beta-gallium oxide (C2/m), Fe_Ga–Li_i pair, charge +1, spin 5/2, on the Ga site with 6 O at a mean 2.00 Å, about C1 symmetry, nucleus: O with 2 Ga at 1.83 to 1.96 Å and 1 Fe at 1.94 Å, 1.94 Å from the atom with the most spin; HSE; p-projected spin magnetization within the atom's PAW sphere: 0.116 electrons
monoclinic HfO2 (P21/c), Ca on Hf's site next to interstitial H, charge 0, spin 1/2, about C1 symmetry, nucleus: O with 1 H at 1.78 Å, 2 Hf at 2.02 to 2.07 Å and 1 Ca at 2.24 Å, 2.76 Å from the atom with the most spin; HSE (remark: this charge is never the stable one); p-projected spin magnetization within the atom's PAW sphere: 0.016 electrons
α-Al2O3 (R-3c), N on O's site next to interstitial Cu, charge +2, spin 1, about C1 symmetry, nucleus: N with 4 Al at 1.90 to 2.03 Å and 1 Cu at 1.94 Å, part of the defect, 1.94 Å from the atom with the most spin; HSE; p-projected spin magnetization within the atom's PAW sphere: 0.307 electrons
ordered Hf0.5Zr0.5O2 (Pc), N_O–Ta_Hf pair, polar orthorhombic phase, Hf and Zr in alternate (001) planes, charge -1, spin 1/2, on the O site with 2 Hf and 2 Zr at a mean 2.19 Å, about C1 symmetry, nucleus: N with 1 Ta at 2.03 Å, 2 Zr at 2.09 to 2.19 Å and 1 Hf at 2.21 Å, part of the defect, 2.03 Å from the atom with the most spin; HSE; p-projected spin magnetization within the atom's PAW sphere: -0.003 electrons
w-aluminum nitride, Li_Al–Zn_Al pair, charge 0, spin 3/2, about Cs symmetry, nucleus: N with 3 Al at 1.86 to 1.87 Å and 1 Li at 2.02 Å, 3.29 Å from the atom with the most spin; HSE; p-projected spin magnetization within the atom's PAW sphere: 0.129 electrons
monoclinic zirconia (P21/c), Al_Zr–H_i pair, charge +1, spin 1/2, about C1 symmetry, nucleus: O with 1 Al at 1.96 Å and 3 Zr at 2.14 to 2.34 Å, 2.7 Å from the atom with the most spin; HSE (remark: a lower, rearranged state exists); p-projected spin magnetization within the atom's PAW sphere: 0.022 electrons